First-principles data

RPBE gives Zr/Ni(100) (single adatom) (remark: the adatom is metastable, as it's lower once it enters or rearranges the surface) a d(ad–Ni), shortest, most stable site of 2.43 angstrom, a Δz from the clean surface's topmost atom, at the most stable binding site of 1.66 angstrom, a Bader charge in the most favourable adsorption site of 1.14 e and an adatom spin moment magnitude (Hirshfeld) at the preferred adsorption site of 0.31 μB.
TASK on r²SCAN geometries predicts that Zn₂SnO₄ (P₄₁₂₂) containing 7.7×10²⁰ cm⁻³ substitutional F on O sites (1.56% site fraction) (supercell with periodic neutral dopants, first shell 3 Zn and 1 Sn, lattice vectors of the undoped host (r2SCAN), local symmetry 1, scalar-relativistic (no SOC)) (remark: not checked against measurements; another form is close in energy, and other methods may prefer it) has a height of the Fermi level above the conduction band bottom of 0.879 eV.
HSE06 hybrid DFT predicts that Cl on O's site in amorphous InGaZnO4 (at an O site originally bonded to Ga at 1.83 Å, Zn at 1.93 Å, Zn at 1.96 Å) (remark: a learned potential made the glass; not checked against measurements; one site in one model; includes a lasting rearrangement of the glass) has a Fermi level, counted upwards from the conduction band minimum, at which the ion takes two electrons and parts into a neutral O vacancy and a distant ion (charge +1) of 1.20 eV.
r²SCAN+rVV10 gives the band of the bend of OH bonded to Si (mixed with the Si-O stretch of OH bonded to Si; motion of the slab's own bonds; 5 modes per cell) at the reacting site after the step O-SiMe3* + Si2Cl6 → O-Si(SiCl3)Cl2* + SiMe3Cl (earlier: SiMe3(NMe2) binds at O-H and loses NMe2 as HNMe2; SiCl3 = trichlorosilyl) on Q³ α-cristobalite SiO₂(101) surface (4.9 SiOH nm⁻²) (computational cell 1.6 nm² in area) (remark: such values missed their lab check in r2SCAN+rVV10; the product may have lower forms) a harmonic wave number of the lowest-energy mode in the band of 850 cm⁻¹, a ν̃_harm of the band's highest-wavenumber component of 902 cm⁻¹, an ω_harm for an E-field along the surface normal of 898 cm⁻¹ and a ν̃_harm for in-plane polarised light of 866 cm⁻¹.
r²SCAN on HSE06 geometries gives the tantalum–gallium complex (Ta_Hf–Ga_Hf) in ordered Hf₀.₅Zr₀.₅O₂ [No. 7] (polar orthorhombic phase, Hf and Zr in alternate (001) planes, charge -1, spin 1/2, about C1 symmetry, nucleus: Zr with 7 O at 2.08 to 2.29 Å, 3.39 Å from the atom with the most spin) a Voronoi atomic spin population ρ of 0.017 electrons.
HSE06 ΔSCF on r²SCAN geometries predicts that a hydroxyl's O at interstitial H (charge +1) in amorphous InZnO_x (In/Zn = 1/1) (remark: a learned potential made the glass; some sites aren't minima in HSE06; some sites include a lasting rearrangement of the glass) has a 1σ spread of the O 1s core-level binding-energy shift over 28 sites of 0.40 eV.
RPBE//rev-vdW-DF2 predicts that SiI₂/Si-terminated Mo₃Si(110) with an Cl precoverage of 4.4 nm⁻² (slab area 1.35 × 10⁻¹⁴ cm² per cell) (remark: the same calculation in rev-vdW-DF2 missed its lab check on clean surfaces) has an Ead (negative = bound) of -1.76 eV.
HSE06 hybrid DFT predicts that Sc on Hf's site next to Y on Hf's site in monoclinic HfO2 [P21/c] (charge -1, spin 1/2, about C1 symmetry, nucleus: O with 2 Hf at 2.02 to 2.04 Å and 1 Y at 2.29 Å, 2.7 Å from the atom with the most spin) (remark: this charge is never the stable one) has a ¹⁷O HFC principal value Aii (lowest in magnitude) of 0.86 MHz, an oxygen-17 hyperfine interaction tensor eigenvalue with the middle absolute value of 1.06 MHz, a largest-magnitude principal value of the ¹⁷O hyperfine tensor of -29.1 MHz and a core spin-polarisation contribution to A_iso(¹⁷O) of 8.42 MHz.
PBEsol on rescaled r²SCAN geometries gives a free-standing (101̄0) slab, 1.17 nm thick, of hexagonal Ru [No. 194] (10-atomic-layer film at 300 K, current flow parallel to [0001], two Ru-terminated surfaces with a first interlayer distance of 0.78 Å as cleaved, 8.7 F adatoms per nm² in an ordered array on the upper one) (remark: not checked against measurements; functionals differ widely on its moments) a ballistic conductance divided by width (Gb/W) of 14.1 G₀/nm, a ballistic conductance per unit cross-sectional area of 0.936 ×10¹⁵ S/m², a ballistic conductance per unit area relative to bulk of 0.553, a conductivity relative to bulk at the same constant relaxation time of 0.296, a majority-spin fraction of the ballistic conductance of 53 % and a ballistic conductance normalised by that of the bare film for the same transport direction of 0.819.
HSE06 (relaxed in HSE06) gives an O vacancy in amorphous In-Ga oxide (In:Ga = 1:5) (remark: a learned potential made the glass; not checked against measurements; only 16 of 32 sites gave a value; in r2SCAN it would probably ionise first at most sites; a larger cell would probably lower r2SCAN's barrier at most sites) a std. dev. over sites of the lowest single-hop barrier for the vacancy to move, charge 0 of 0.61 eV.
HSE06 ΔSCF on r²SCAN+rVV10 geometries predicts that an N atom (in C6H18N3Si; bonded to 2 C and Si, and to Si of the surface; N-C 1.49 to 1.50 Å, N-Si 2.02 Å, N-surface Si 1.81 Å) of reacted SiH(NMe2)3 (split into C6H18N3Si (on N and Si) and H (on N)) on pristine β-Si₃N₄(0001) (coverage 0.67 × 10¹⁴ cm⁻²) (remark: not checked against measurements; the surface is metastable, as it has a lower form; other products may be lower) has a N 1s binding energy shift with respect to N bound to 2 C and one Si in gaseous tris(dimethylamino)silane of 1.86 eV.
r²SCAN with semicore states gives an In atom (bonded to 5 O at 2.08 to 2.22 Å) in amorphous InGaO_x (In/Ga = 1/2) (defect-free quenched configuration #4) (remark: such values missed their lab check, which had only other elements; a learned potential made the glass) a ¹¹⁵In quadrupole coupling C_Q (eQV_zz/h) of 330 MHz.
r²SCAN on HSE06 geometries predicts that S on C's site in 4H-SiC [P63mc] (4H polytype, charge +1, spin 1/2, on the hexagonal site of C, about Cs symmetry, nucleus: Si with 4 C at 1.88 to 1.89 Å, 2.71 Å from the atom with the most spin, mean of 2 alike) has a Voronoi atomic spin population ρ of 0.053 electrons.
RPBE//rev-vdW-DF2 gives *SiH(CH₃)₃ → *Si(CH₃)₃ + *H on CH₃*-precovered Ir(111), 7.8 CH₃* nm⁻² (slab area 1.03 × 10⁻¹⁴ cm² per cell) (remark: the barrier may be too high, as the path starts above the reactants' lowest state; the layer rearranges into a higher form than its reference, and a lower one may exist; the clean surface's value is doubtful) a transition-state destabilisation relative to the clean surface, both energies referenced to the gas (positive = less stable) of 2.71 eV.
ωB97M-V/SMD//B3LYP-D4 gives the second transition state in the aqueous cleavage of the Si-N bond of Si(NH₂)₂(OH)-NH₂ (a silicon nitride cluster model) by HF₂⁻ with NH₄⁺ (3 further explicit waters, etchant at 1 mol/L, its parts already together, associative path; at this point: Si-N breaks) a Wiberg bond order between the central Si and the leaving N of 0.08, an IAO partial charge of the central Si of 1.88 e and an IAO partial charge of the leaving nitrogen atom of -0.86 e.
G0W0@ωB97X-D3(BJ)//ωB97X-D3(BJ) gives gaseous CoMe(CO)3 (name: tricarbonyl(methyl)cobalt) (remark: not checked against measurements; a ground state's spin is unsure) a binding energy of occupied level 13 counted down from the HOMO, degenerate levels counted once of 19.2 eV, a binding energy of occupied level 14 counted down from the HOMO, degenerate levels counted once of 19.6 eV, a binding energy of occupied level 15 counted down from the HOMO, degenerate levels counted once of 21.7 eV and a binding energy of occupied level 16 counted down from the HOMO, degenerate levels counted once of 35.2 eV.